First-principles data

Formula	Space group	System	Functional	Remark	Result
a-Sc2O3	-	reaction Sc-O + H2O → Sc-OH + H-O of one molecule with one Sc-O bond, at one 2.31 Å bond picked as typical, with the attacked Sc bonded to 7 O, and the leaving O to 4 Sc at angles of 90°, 100° and 132° to the bond, in the product	r²SCAN+rVV10	a learned potential made the glass; other bonds change too	Bader charge of the attacked Sc 2.08 e; Bader charge of the leaving O -1.35 e; Bader charge of the molecule's O -1.32 e; Bader charge of the transferred H 0.61 e
the gas-phase dissociative ionization e⁻ + HfH(NMe2)3 → HfH(NMe2)2 + NMe2⁺ + 2 e⁻	-	-	PBE0-D3(BJ)//ωB97X-D3(BJ)	not checked against measurements; a ground state's spin is unsure; the ion is taken intact, though it has a lower isomer	thermochemical threshold energy at 0 K 12.80 eV
amorphous In-Zn-O with In:Zn = 1:1	-	O atom (bonded to 1 In and 3 Zn; 2.85 Å from the defect) at an O vacancy (charge 0; the missing O was bonded to 2 In and 2 Zn; nearest metals Zn at 1.6 Å, In at 2.0 Å, Zn at 2.1 Å, In at 2.3 Å and Zn at 3.4 Å)	HSE06 on r²SCAN geometries	such values missed their lab check; a learned potential made the glass; it may ionize in a larger cell	quadrupole coupling C_Q of ¹⁷O 3.58 MHz
(000-1)-oriented 4H-SiC with bilayer surface steps and an adlayer of H	-	band of the bend of SiH bonded to three C (2 modes per cell) at the reacting site before the step SiH2(g) + H* → SiH3* (at a surface Si atom at a step's edge; with very narrow terraces), 2.6 nm² cell	r²SCAN+rVV10	less sure, as it couples to atoms that were held	harmonic wavenumber (intensity-weighted mean) 816 cm-1; harmonic wavenumber with D in place of H 615 cm-1
HF-covered MgO(100) (17.0 HF/nm², initially bare)	-	removal of one surface atom as MgF2(g), 1.41 nm² cell	HSE06//r²SCAN+rVV10	not checked against measurements; a rebuilt layer, which a real surface needn't reach; an upper bound	removal energy (at the easiest site found, with any ligands taken from the surface) 3.39 eV
trigonal Ti6O	P-31c, no. 163	-	r²SCAN+rVV10//rev-vdW-DF2	not checked against measurements	harmonic enthalpy of formation at 298 K (from solid Ti and O2 gas at 1 bar) -0.919 eV/atom
gas-phase dissociative ionization e⁻ + Cr(acac)3 → Cr(acac)2 + acac⁺ (rearranged) + 2 e⁻	-	acac: acetylacetonato	r²SCAN-D4//ωB97X-D3(BJ)	not checked against measurements	thermochemical threshold energy at 0 K 12.03 eV
amorphous TiO2 with 4.1 OH per nm²	-	reaction O-H* + Ru(tmm)(CO)3 → O-Ru(CO)3(tmm·H)* (Ru(tmm)(CO)3 = tricarbonyl(trimethylenemethane)ruthenium) at a full inhibitor layer of acetylacetone (enol) (bound by Hacac + OH* → C5H7O2* + H2O; 2.0 per nm²), 1.46 nm² cell	HSE06-D3(BJ)//r²SCAN+rVV10	not checked against measurements; from a constrained structure, not a true saddle; one patch of a glass that a learned potential made	transition-state energy (relative to the separated reactants) 0.60 eV; activation barrier (from the adsorbed state) 1.53 eV; shift of the transition-state energy by the inhibitor (inhibited less uninhibited surface, each at its best site) 0.38 eV
OH-terminated α-quartz SiO2(0001) with 9.7 OH nm⁻² as geminal silanols	-	Zr atom (in C12H33N4Zr; bonded to 4 N, and to O of the surface) of reacted Zr(NEtMe)4 (turned into C12H33N4Zr (with H from the slab, on O)), coverage 0.70 per nm²	PBEsol ΔSCF on r²SCAN+rVV10 geometries	its lab check passed, but had no case like this; its calibration, in a metal, may not carry over; other products may be lower; less sure for a transition metal in a compound	core-level Zr 3d5/2 binding energy (from the vacuum level of the adsorbate-free surface, calibrated to one measured line) 185.36 eV
cubic boron nitride	-	silicon at an interstitial site (Si_i), with the pure elements as reservoirs	r²SCAN with HSE06 band edges	a lower state may be missing; the guest may have taken a host atom's site; an unsure finite-size correction; not checked against measurements	formation energy with Fermi level in mid gap 13.34 eV; most stable charge with Fermi level in mid gap 2 e
bare Mo(110)	-	C atom (bonded to H and 2 C, and to 2 Mo of the surface; one of 4 alike) of intact adsorbed Ru(EtCp)2, coverage 0.89 per nm²	PBEsol ΔSCF on r²SCAN+rVV10 geometries	its lab check passed, but had no case like this; partly dissociated, with a bond stretched by over 18%	core-level C 1s binding energy (from the Fermi level, calibrated to one measured line) 284.45 eV
a-Ta2O5 (4.7 OH/nm²)	-	reaction O-H* + MoO2Cl2 → O-MoO2Cl* + HCl at a full inhibitor layer of ethanol (bound by EtOH + OH* → C2H5O* + H2O; 4.7 per nm²), less one molecule per cell,, 1.27 nm² cell, gas at 10 Pa	transition-state theory on optB88-vdW//r²SCAN+rVV10	not checked against measurements; from a constrained structure, not a true saddle; one patch of a glass that a learned potential made; the products lie above the transition state; the slab has a lower form; with estimated vibrations	log10 of the net rate per site in s⁻¹, ignoring competing reactions (250 °C) 3.4; log10 of the net rate per site in s⁻¹, ignoring competing reactions (400 °C) 3.0; log10 of the net rate per site in s⁻¹, ignoring competing reactions (550 °C) 2.5